DFT results

1. InCu3O2 (R-3m, rhombohedral), at p = 7.5 GPa: PBE atomic volume 14.9 Å^3/atom